Compound, Space group, Case, Functional, Remark, Result
Al1 N1, -, "calcium–hafnium complex (Ca(Al)–Hf(Al)), charge +1, spin 1/2, about C1 symmetry, nucleus: Hf with 4 N at 1.98 to 2.05 Å, part of the defect, 4.74 Å from the atom with the most spin", DD-PBE0 on HSE06 geometries, -, Voronoi spin population of the atom 0.000 electrons
ordered ZnSe0.25S0.75, P-43m, "lanthanum substitutional on zinc, atomically ordered alloy", r2SCAN with HSE06 band edges, this method missed its lab check, highest thermodynamically stable charge state 1 e; lower limit of the stable charge states 0.00 e